Calculated properties

Q: What does AM05 give for Mn3VCr3Ru (space group Pmmm) (remark: doubtful)?
A: The computed band gap is 0.00 eV.

Task: estimate the GW (G0W0@r²SCAN) result for the RbSrCl2Br(1 0 0) surface (space group No. 127) (3.8 Å thin film) (remark: doubtful).
Answer: computed band gap 7.65 eV

Q: What does evGW0@r²SCAN give for Cu3AgHg2Si2S8 (space group P1)?
A: The computed band gap is 1.24 eV.

Q: What does HSE12s give for Ir4Rh (space group R-3m)?
A: The computed band gap is 0.00 eV.

Task: estimate the HSEsol result for TmFe4Si2 (space group No. 136).
Answer: computed band gap 0.00 eV

Task: estimate the GGA-PBEsol result for AlInN2 (space group No. 156).
Answer: computed band gap 0.93 eV
Experimentally, Al0.5In0.5N (alloy, wurtzite, P63mc) has an optical gap of 2.56 eV (film, sputtered on sapphire, degenerate n-type 10^20-10^21 cm-3, Burstein-Moss shifted).

Task: estimate the HSE06 result for Na2CdSiSe4 (space group I-4).
Answer: computed band gap 3.02 eV

Q: What does GGA-PBEsol give for a (11-20) surface slab of MgSn2As2 (~8 Å thick, indexed on the ordered crystal's axes, outermost Sn replaced by Pb) (remark: doubtful: the gap is so narrow that the bands may be crossed or inverted)?
A: The computed band gap is 0.04 eV.

Q: What does HSE06 give for Ni2Cu3Al2In3 (space group No. 8)?
A: The computed band gap is 0.00 eV.

Q: What does r²SCAN-L give for SrPb3Ti2O8 (space group No. 38)?
A: The computed band gap is 1.44 eV.

Task: estimate the vdW-DF-cx result for Na2Cu2ZrS4 (space group C2/m) (remark: doubtful: the gap is so narrow that the bands may be crossed or inverted).
Answer: computed band gap 0.02 eV

Task: estimate the HSE06 result for the NaTaN2(1 1 0) surface (space group No. 122) (7.5 Å thin film).
Answer: computed band gap 1.92 eV

Task: estimate the HSE06+D3(BJ) result for MgSn7O8 (space group No. 38).
Answer: computed band gap 1.40 eV

Task: estimate the HSE06 result for the FeCoPt(1 1 0) surface (space group No. 107) (9.5 Å thin film).
Answer: computed band gap 0.00 eV

Task: estimate the HSE06 result for RhBi2 (space group P-1).
Answer: computed band gap 0.00 eV
When RhBi2 (phase not stated) is measured, the band gap is 0 eV (a metal, no gap).

Q: What does HSE06 give for the (100) surface of CaZnGa3 (space group I4mm) (6.2 Å film)?
A: The computed band gap is 0.00 eV.